{"compound": "bare Mo(211) following bromine adsorption, 6.2 × 10¹⁴ cm⁻² Br added", "system": "reaction 1/2 Br2(g) → Br(surface), 0.97 nm² cell", "method": "rev-vdW-DF2//r2SCAN+rVV10", "remark": "r2SCAN+rVV10 missed its lab check; r2SCAN+rVV10's magnetism here may be an artefact", "average reaction energy from zero to this coverage [eV]": -2.80, "mean differential reaction energy over the coverage step from 4.1 per nm² to this coverage [eV]": -2.28}
{"compound": "monoclinic arsenic triselenide", "space_group": "P21/c, monoclinic", "system": "Cr on the As site (CrAs), on the 4e site with 3 Se neighbours at a mean 2.42 Å", "method": "DD-RSH-CAM", "remark": "less sure for a partly filled d or f shell; this method missed its lab check", "(1+/0) thermodynamic transition level above the valence band edge [eV]": 0.13, "(1+/0) thermodynamic transition level below the conduction band edge [eV]": 2.02, "(0/1−) thermodynamic transition level above the valence band edge [eV]": 0.97, "(0/1−) thermodynamic transition level below the conduction band edge [eV]": 1.19}
{"compound": "BaTiO3 (perovskite, 8 f.u. cell, 6 Nd in place of Ba, 6 Al in place of Ti)", "system": "one quasi-random cell, stress-free, space group Ama2, pseudocubic axes a ≤ b ≤ c, single domain at 0 K and fixed strain", "method": "LDA", "remark": "the same calculation in r2SCAN+rVV10 missed its lab check", "mean static relative permittivity": 31.6, "static εr (E ∥ a)": 34.0, "static relative permittivity along the b axis": 30.4, "static permittivity εc": 30.4}
{"compound": "V_Ga near the Al2SiO5/(0001)-oriented GaN interface", "system": "3.5 Å into the GaN from interface 1, the Ga face, (0001), of GaN against Al2SiO5", "method": "HISS", "remark": "one site in one model; the defect moves or rebonds away from this site; includes a wider rearrangement of the stack; an unsure charge correction; the same calculation in HSE06 missed its lab check", "+4/+3 trap level above the GaN valence band edge [eV]": 1.14}
{"compound": "hydroxylated anatase TiO2(001) at a terminal OH coverage of 4.7 nm⁻²", "system": "C atom (in C2H4O; bonded to 3 H and C) of reacted MeCHO (turned into C2H5O2 (with OH from the slab, on Ti)), coverage 0.78 per nm²", "method": "r2SCAN ΔSCF on r2SCAN+rVV10 geometries", "remark": "not checked against measurements; the real surface's full reconstruction is left out; other products may be lower", "core-level C 1s binding-energy shift (relative to C bonded to 3 H and C in gaseous MeCHO) [eV]": -1.35, "initial-state part of the C 1s shift (relative to C bonded to 3 H and C in gaseous MeCHO) [eV]": -0.08, "final-state (screening) part of the C 1s shift (relative to C bonded to 3 H and C in gaseous MeCHO) [eV]": -1.27}
{"compound": "diffusion of the Ni self-interstitial along the coincidence interface of NiAl(110) with N-terminated wurtzite AlN(000-1)", "system": "matched at 8:11 surface cells, rotated by 12.4°, AlN strained by 3.7% and -2.7%", "method": "RPBE", "remark": "the same calculation in r2SCAN missed its lab check; an idealized interface", "segregation energy referenced to the identical defect in bulk NiAl (negative values favor segregation) [eV]": -3.04}
{"compound": "2H-aluminum nitride", "system": "Si–vacancy defect pair (SiAl–VN), charge +1, spin 1/2, about Cs symmetry, nucleus: N with 4 Al at 1.88 to 1.90 Å, 4.88 Å from the atom with the most spin, mean of 2 alike", "method": "PBEsol on HSE06 geometries", "isotropic part of the nitrogen-14 hyperfine tensor [MHz]": 12.8, "dipolar hyperfine coupling T of ¹⁴N (A∥ = A_iso + 2T) [MHz]": 1.87, "CQ(¹⁴N) [MHz]": 0.13, "net spin within the atom's Voronoi cell [electrons]": 0.041}
{"compound": "RuTi", "space_group": "Pm-3m, cubic", "system": "Pd on the Ti site (PdTi)", "method": "optB86b-vdW on r2SCAN geometries", "remark": "not checked against measurements; may not be converged with the cell's size", "solution energy of Pd relative to bulk Pd and bulk Ti [eV]": 2.00}
{"compound": "the reaction HI* → H* + I* on Si-terminated tetragonal WSi2(112) precovered with 14.5 O per nm²", "system": "1.24 nm² cell", "method": "harmonic transition-state theory on rev-vdW-DF2", "remark": "this method missed its lab check on clean surfaces' barriers; the surface itself rearranges; the layer has a lower arrangement that the search missed; the barrier may be too high, as the path starts above the reactants' lowest state; the layer rearranges into a higher form than its reference, and a lower one may exist; may include a further rebuilding of the surface", "decadic logarithm of the forward rate coefficient in s⁻¹ at 200 °C": -7.6, "decadic logarithm of the forward rate coefficient in s⁻¹ at 300 °C": -4.1, "decadic logarithm of the forward rate coefficient in s⁻¹ at 400 °C": -1.6}
{"compound": "amorphous Ga-Zn oxide (Ga:Zn = 5:1)", "system": "Ga atom (neighbours O at 1.82, 1.87, 1.94, 1.95 and 2.05 Å; nearest metal Ga at 2.85 Å; 3.02 Å from the defect) at an O vacancy (charge +2; the missing O was bonded to 3 Ga; nearest metals Ga at 2.6 Å, Ga at 2.7 Å, Ga at 2.8 Å, Ga at 3.0 Å and Ga at 3.4 Å)", "method": "LAK ΔSCF on r2SCAN geometries", "remark": "not checked against measurements; a learned potential made the glass; without the cell's charged background, about 0.2 eV higher per unit of positive charge", "Ga 2p core-level shift (CLS) from the mean Ga binding energy in the pristine film [eV]": -0.17}
{"compound": "lone Ni ad-atom on Al(110)", "method": "transition-state theory on RPBE with r2SCAN+rVV10's prefactor", "remark": "the same calculation in r2SCAN+rVV10 missed its lab check on barriers; the adatom is metastable, as it's lower once it enters or rearranges the surface", "per-path rate constant for hopping in the lowest-barrier direction at 25 °C [s⁻¹]": 140, "per-path rate constant for hopping in the lowest-barrier direction at 100 °C [s⁻¹]": 18000, "per-path rate constant for hopping in the lowest-barrier direction at 250 °C [s⁻¹]": 4.6e+06, "per-path rate constant for hopping in the lowest-barrier direction at 400 °C [s⁻¹]": 9.8e+07}
{"compound": "amorphous Ga-Zn mixed oxide with a molar Ga-to-Zn ratio of 1:1", "system": "O atom (bonded to 2 Ga and 1 Zn; 2.77 Å from the defect) at interstitial H (charge -1; as H on metal; nearest metals Zn at 1.7 Å, Zn at 1.7 Å, Ga at 2.6 Å, Ga at 3.0 Å and Zn at 3.4 Å)", "method": "HSE06 on r2SCAN geometries", "remark": "such values missed their lab check; a learned potential made the glass; the structure isn't a minimum in HSE06; usually not the lowest form at this charge", "¹⁷O NMR quadrupolar coupling parameter C_Q [MHz]": 5.15}
{"compound": "Si,Ce co-doped antipolar orthorhombic Pbca Hf0.5Zr0.5O2 with 3.12% Si and 3.12% Ce on the cation sites", "system": "stress-free, one quasi-random Hf15Zr15SiCeO64 cell", "method": "r2SCAN+rVV10", "effective coordination number of Ce": 6.7, "average bond length of Ce [Å]": 2.255, "effective coordination number of O": 3.3, "average bond length of O [Å]": 2.119}
{"compound": "fluorinated bixbyite Y2O3(111), with 3.1 bridging F per nm²", "system": "O atom (in C5H7O2; bonded to C, and to 2 Y of the surface) of reacted acetylacetone (enol) (split into C5H7O2 (on Y) and H (on O)), coverage 0.52 per nm²", "method": "HSE06 ΔSCF on r2SCAN+rVV10 geometries", "remark": "not checked against measurements; other products may be lower", "O 1s core-electron binding energy (CEBE) shift referenced to O attached to C in an isolated Hacac molecule [eV]": -0.75}
{"compound": "vacancy-containing BaZrO3 perovskite (1 Zr-site and 2 O-site vacancies in 8 formula units)", "system": "lowest arrangement found, stress-free, space group Pm, pseudocubic axes a ≤ b ≤ c", "method": "LDA", "remark": "the same calculation in r2SCAN+rVV10 missed its lab check; the cell is polar, so this may be a frozen ferroelectric's response", "frequency of the a-polarised soft phonon [1/cm]": 53, "soft-mode wavenumber along b [1/cm]": 47, "frequency of the soft mode polarized along c [1/cm]": 199, "fraction of the a-axis ionic permittivity due to the soft mode": 0.40, "soft-mode fraction of the ionic dielectric constant along b": 0.33, "soft-mode fraction of the ionic dielectric constant along c": 0.40}
{"compound": "HZO (HfZrO4)", "space_group": "Pc, monoclinic", "system": "La–W defect pair (LaHf–WHf), polar orthorhombic phase, Hf and Zr in alternate (001) planes, charge +1, atom: O with 1 W at 1.81 Å, 1 Zr at 2.34 Å and 1 La at 2.49 Å, 1.8 Å from the defect", "method": "r²SCAN", "QTAIM atomic charge of O in the ground state [e]": -1.11, "Δq_Bader(O) relative to the pristine bulk [e]": 0.21}
{"compound": "H-terminated Si(100)-(2×1) (one H per dimer atom)", "system": "etch step (*Si)2(*SiH)Si• + Br2(g) → (*Si)2(*SiH)SiBr + Br(g) (the dangling bond taking Br from Br2), 1.18 nm² cell", "method": "HSE06-D3(BJ)//r2SCAN+rVV10 with a CCSD(T) cluster correction", "remark": "this method missed its lab check on barriers; its electronic state is in doubt; no saddle was found; semilocal DFT tends to lower or remove radicals' barriers", "maximum energy increase from any state to any later state along the reaction path, counting desorption [eV]": 0.32}
{"compound": "defect complex V_O + 2 H near the heterointerface of a monoclinic HfO2(001) film on amorphous SiO2", "system": "2.5 Å into the monoclinic HfO2 from interface 1", "method": "HSE06", "remark": "one site in one model; the passivant doesn't stay bonded at the defect; its depth differs with its charge; not checked against measurements", "binding energy (positive if bound) relative to 2 separate atoms of interstitial H 4.7 Å into the monoclinic HfO2 (Fermi level at the VBM of monoclinic HfO2) [eV]": -0.02}
{"compound": "subsurface interstitial F under the Si/Ti-terminated C54-TiSi2(131) surface", "system": "axes a < b < c, the most weakly bound atom of an adsorbed layer of 5.4 F atoms/nm² (4 per cell), with the others left on the surface, most stable site up to 2.15 Å deep", "method": "rev-vdW-DF2", "h_F above the clean-surface top atomic plane [Å]": -0.89, "d_min(F–Si) [Å]": 1.98, "d_min(F–Ti) [Å]": 2.08, "distance between F and its nearest F neighbour in the adsorbed layer [Å]": 3.72, "F Bader charge [e]": -0.89}
{"compound": "hafnium carbide (HfC)", "space_group": "Fm-3m, cubic", "system": "vacancy-mediated Rh diffusion, on C's site, paired with a vacancy of C", "method": "optB86b-vdW on r2SCAN geometries", "remark": "not checked against measurements; activation energies built on it missed their lab check", "activation energy for migration in three dimensions [eV]": 3.17, "highest saddle-point energy for solute jumps, relative to the most stable solute–vacancy pair [eV]": 1.25}
{"compound": "amorphous Ga-Zn mixed oxide with a molar Ga-to-Zn ratio of 1:2", "system": "O atom (bonded to 2 Ga and 1 Zn; 3.23 Å from the defect) at interstitial H (charge +1; as a hydroxyl; nearest metals Ga at 2.3 Å, Zn at 2.4 Å, Ga at 2.4 Å, Ga at 2.6 Å and Zn at 2.7 Å)", "method": "HSE06 on r2SCAN geometries", "remark": "such values missed their lab check; a learned potential made the glass", "¹⁷O NMR quadrupolar coupling parameter C_Q [MHz]": 5.88}
{"compound": "amorphous In-Zn mixed oxide with a molar In-to-Zn ratio of 1:2", "system": "In atom (bonded to 4 O; to 5 O without the defect; 2.13 Å from the defect) at an O vacancy (charge 0; the missing O was bonded to 2 In and 1 Zn; nearest metals In at 1.6 Å, Zn at 1.6 Å, In at 2.1 Å, Zn at 2.9 Å and Zn at 3.2 Å)", "method": "r²SCAN", "remark": "not checked against measurements; a learned potential made the glass; with the core hole its sign may differ", "initial-state contribution to the In 1s binding energy shift from the average over In atoms in the defect-free film [eV]": 0.16, "In 1s binding energy shift without final-state effects, relative to the same atom in the absence of the defect [eV]": 0.54}
{"compound": "HfF4 (100)", "system": "reaction Hf* + 4 F* + 3 Hdmae(g) → Hf vacancy + HfF(dmae)3(g) + 3 HF(g) (dmae = 2-dimethylaminoethoxide) at a top Hf atom (originally bonded to 6 F), 1.52 nm² cell", "method": "HSE06-D3(BJ)//r2SCAN+rVV10", "remark": "r2SCAN+rVV10 missed its lab check on which materials etch", "net reaction energy per atom removed [eV]": 3.24}
{"compound": "S diffusion along the Σ9 (221)[1-10] symmetric tilt grain boundary in fcc Rh", "method": "r²SCAN", "remark": "this method missed its lab check", "Ea along [1-10], with any defect formation energy included [eV]": 0.75, "Ea along [11-4], with any defect formation energy included [eV]": 2.49}